{"formula": "the gas-phase reaction AlH2(OiPr) → AlH(OiPr) + H", "xc": "a collision-limit estimate on PBE0-D3(BJ)", "remark": "not checked against measurements", "log10 k∞ (s⁻¹), upper bound, 200 °C": -20.0, "log10 k∞ (s⁻¹), upper bound, 300 °C": -13.6, "log10 k∞ (s⁻¹), upper bound, 400 °C": -9.0}
{"formula": "amorphous In-Ga-Zn-O (In:Ga:Zn = 1:1:2)", "case": "O atom (bonded to 1 In, 1 Ga and 1 Zn; 2.73 Å from the defect) at interstitial H (charge +1; as a hydroxyl; nearest metals Zn at 2.2 Å, Zn at 2.5 Å, In at 2.6 Å, In at 2.8 Å and In at 2.8 Å)", "xc": "HSE06 on r2SCAN geometries", "remark": "such values missed their lab check; a learned potential made the glass", "electric quadrupole coupling constant C_Q of the O-17 nucleus [MHz]": 4.41}
{"formula": "gallium nitride", "sg": "P6₃mc, #186", "case": "pure edge threading dislocation with b = 1/3⟨11-20⟩, Burgers vector 1/3⟨11-20⟩, line along [0001], glide plane (1-100), core structure: 5/7 ring, dipole array with cores 17 Å apart", "xc": "HSE06 on r2SCAN geometries", "remark": "this method missed its lab check", "E_HOMO − E_VBM(bulk), with bulk Eg = 3.21 eV [eV]": 1.33, "lowest empty electronic level referenced to the bulk Ev (Eg,bulk = 3.21 eV) [eV]": 3.02}
{"formula": "single F adatom on a freestanding 1T-HfS₂ monolayer", "xc": "hybrid DFT (HSE06)", "remark": "such sites, shapes and spins missed their lab check", "total magnetic moment (spin only) in charge state +1 [μB]": 0.0, "nearest-neighbour F–S distance in charge state +1 [angstrom]": 1.59, "F height above the top atomic layer in charge state +1 [angstrom]": 1.47, "net Bader charge of F in the +1 charge state [e]": -0.66, "total magnetic moment (spin only) in charge state -1 [μB]": 0.0, "nearest-neighbour F–Hf distance in charge state -1 [angstrom]": 1.92}
{"formula": "F on O's site in amorphous In-Ga-Zn oxide (In:Ga:Zn = 1:3:2)", "case": "mean over sites", "xc": "HSE06 (relaxed in HSE06)", "remark": "a learned potential made the glass; not checked against measurements; some of its traps are shallow in r2SCAN, and may ionise in a larger cell", "transition level (-/+) below Ec [eV]": -0.28}
{"formula": "amorphous In-Ga-Zn-O (In:Ga:Zn = 2:3:1)", "case": "O atom (bonded to 3 In at 2.03 to 2.12 Å), pristine, quenched model 2", "xc": "DFT (r2SCAN)", "remark": "such values missed their lab check; a learned potential made the glass", "electric quadrupole coupling constant C_Q of the O-17 nucleus [MHz]": 4.99, "quadrupolar asymmetry parameter ηQ": 0.59}
{"formula": "SiH₃OC(CH₃)(CHC(CH₃)(O))* → acac* + SiH₃* on Cu(111)", "case": "acac: acetylacetonate", "xc": "r2SCAN+rVV10//rev-vdW-DF2", "remark": "not checked against measurements; a lower, chelated state may have been missed", "reaction energy for separately adsorbed reactants and products [eV]": -0.09}
{"formula": "diamond cubic Si", "sg": "Fd-3m", "case": "interstitial Mn, charge +1, spin 2, about C3v symmetry, nucleus: Si with 4 Si at 2.35 to 2.43 Å and 1 Mn at 2.40 Å, 2.4 Å from the atom with the most spin", "xc": "PBEsol on HSE06 geometries", "Voronoi spin population of the atom [electrons]": 0.080}
{"formula": "Nb(CH₂)* → Nb* + CH₂* on the Si-terminated (101̄2) surface of NbSi₂", "xc": "RPBE//rev-vdW-DF2", "Ea from the adsorbed reactant [eV]": 0.81}
{"formula": "bare Ru(0001)", "case": "reaction OMe* + H* → MeOH (ligand's removal by adsorbed hydrogen; following MeOH → OMe* + H*), 1.01 nm² cell", "xc": "transition-state theory on rev-vdW-DF2//r2SCAN+rVV10", "remark": "not checked against measurements", "log10 of k in 1/s for the activated step at a temperature of 100 °C": -4.6, "log10 of k in 1/s for the activated step at a temperature of 200 °C": -0.7, "log10 of k in 1/s for the activated step at a temperature of 300 °C": 1.8, "log10 of k in 1/s for the activated step at a temperature of 400 °C": 3.6}
{"formula": "a-SiO₂ with a surface OH coverage of 4.1 per nm²", "case": "ZrCl4 adsorbed on a full inhibitor layer of (dimethylamino)trimethylsilane (bound by SiMe3(NMe2) + H* → SiC3H9* + C2H7N; 2.8 per nm²), less one molecule per cell,, 1.45 nm² periodic slab, gas held at 10 Pa", "xc": "transition-state theory on r2SCAN+rVV10", "remark": "not checked against measurements; one patch of a glass that a learned potential made; the slab has a lower form; with estimated vibrations", "log10 θ_mol,eq (fractional, non-reactive) at 250 °C": -4.1}
{"formula": "BCl3 adsorbed on bare AlN(10-10)", "case": "coverage 1.08 per nm², reacted: split into BCl2 (on Al and N) and Cl (on Al), 1 B-Cl bond opened", "xc": "ωB97M-V//r2SCAN+rVV10", "remark": "not checked against measurements; other products may be lower", "reactive adsorption energy relative to the gas-phase molecule (negative = exothermic) [eV]": -4.05}
{"formula": "InF3(01-12)", "case": "reaction In* + F* + CH3OH(g) → In(OCH3)* + HF(g) at a top In atom (originally bonded to 6 F), 1.17 nm² cell", "xc": "rev-vdW-DF2//r2SCAN+rVV10", "remark": "not checked against measurements", "ligand-uptake reaction energy [eV]": 0.07}
{"formula": "a single Ru adatom on Mo(110) with Pd in a quarter of its top layer", "xc": "transition-state theory on RPBE with r2SCAN+rVV10's prefactor", "remark": "not checked against measurements; the added element's arrangement is assumed; the prefactor is assumed, and may be tenfold off", "per-path rate constant for adatom exchange with a surface atom at 25 °C [s⁻¹]": 0.27, "per-path rate constant for adatom exchange with a surface atom at 100 °C [s⁻¹]": 100, "per-path rate constant for adatom exchange with a surface atom at 250 °C [s⁻¹]": 91000, "per-path rate constant for adatom exchange with a surface atom at 400 °C [s⁻¹]": 3.9e+06}
{"formula": "amorphous InGaZnO₄ with a low mass density of 4.75 g cm⁻³", "case": "In atom (bonded to 5 O at 1.99 to 2.37 Å), pristine, quenched model 4", "xc": "r2SCAN with semicore states", "remark": "such values missed their lab check, which had only other elements; a learned potential made the glass", "¹¹⁵In nuclear quadrupole coupling constant (C_Q) [MHz]": -257}
{"formula": "substitutional F at the O site in a-InGaZnO with In:Ga:Zn = 1:1:4", "case": "oxygen site, nearest neighbors in the defect-free cell: Ga 1.84 Å, Zn 1.99 Å, In 2.18 Å, Zn 2.25 Å", "xc": "DD-PBE0", "remark": "a learned potential made the glass; not checked against measurements; one site in one model", "ΔE for filling V_O with ½F₂ (q = 0 → +1, EF = E_CBM, negative if favorable) [eV]": -4.04, "ΔE for filling V_O with ½F₂ (q = +2 → +1, EF = E_CBM, negative if favorable) [eV]": -5.21}
{"formula": "interstitial hydrogen in amorphous indium gallium zinc oxide (In:Ga:Zn = 1:3:6)", "case": "independent structural model 6 with 154 atoms", "xc": "HSE06 (relaxed in HSE06) + transition-state theory with r2SCAN prefactors", "remark": "a learned potential made the glass; the activation energy is too high, to judge by measurements", "log₁₀ Dq (cm² s⁻¹), q = +1, at 100 °C": -14.1, "log₁₀ Dq (cm² s⁻¹), q = +1, at 200 °C": -11.4, "log₁₀ Dq (cm² s⁻¹), q = +1, at 300 °C": -9.7, "log₁₀ Dq (cm² s⁻¹), q = +1, at 400 °C": -8.5}
{"formula": "3C-SiC (F-43m) with Bi on 3.7% of the C sites (1.8×10²¹ cm⁻³)", "case": "periodic array of neutral dopants, at the undoped r2SCAN lattice, no spin-orbit coupling", "xc": "LAK on r2SCAN geometries", "remark": "not checked against measurements", "impurity potential seen by electrons 0.89 eV from EC at a crystal momentum transfer of 0.96 Å⁻¹ (rms matrix element × V_cell) [eV Å³]": 170}
{"formula": "zinc-blende InP", "sg": "F-43m", "case": "Sb on In's site, charge +2, no free-carrier scattering, 1e20 defects/cm³", "xc": "HSE06 (partly with r2SCAN force constants) + T-matrix and Boltzmann transport", "remark": "the same calculation in r2SCAN missed its lab check on dopants that give free carriers; the defect's scattering is probably a little low", "reduction in lattice thermal conductivity at 300 K [%]": 37, "thermal resistivity increment ΔW (300 K) [m K/kW]": 8.3}
{"formula": "the reaction hfac* + H2O2* → Hhfac* + OOH* on Ir(111)", "case": "Hhfac: hexafluoroacetylacetone (enol), hfac: hexafluoroacetylacetonate", "xc": "RPBE//rev-vdW-DF2", "remark": "a lower minimum lies just before the saddle; the top lies below the separated reactants or products", "activation barrier from reactants adsorbed at infinite separation [eV]": -0.17}
{"formula": "o-hafnium oxide", "sg": "Pca2₁, #29", "case": "Al replacing Hf (Al_Hf)", "xc": "DD-RSH-CAM", "remark": "this method missed its lab check", "maximum stable charge state, q_max [e]": 1, "lowest stable charge state [e]": -1}
{"formula": "3C-SiC (F-43m) at a substitutional P doping level of 7.6×10²⁰/cm³ (1.56% of Si sites)", "case": "periodic charge-neutral doping, pristine r2SCAN lattice constants, SOC not included", "xc": "TASK on r2SCAN geometries", "remark": "not checked against measurements", "Fermi velocity relative to that of the undoped band, corrected for supercell zone folding": 0.99, "unfolded spectral weight at the Fermi wave vector kF [%]": 99, "proportion of the band's wavefunction weight on P sites at E = EF [%]": 3.1, "fraction of the band on the replaced host atom prior to doping, at the Fermi surface [%]": 1.1}
{"formula": "vapor-phase conversion of MoO₂Br₂ and SiH(CH₃)₃ into MoH(O)₂Br and SiBr(CH₃)₃ by exchange of ligands", "xc": "PBE0-D3(BJ)//ωB97X-D3(BJ)", "remark": "not checked against measurements", "molar reaction enthalpy ΔrH at T = 298 K [kJ mol⁻¹]": 24.9}
{"formula": "silver cluster (n = 2) on a graphene support", "case": "adsorbed without reacting with the surface", "xc": "DFT (PBEsol)", "remark": "the same calculation in r2SCAN+rVV10 missed its lab check", "energy of the heaped or upright form less the flat-lying form [eV]": -0.24}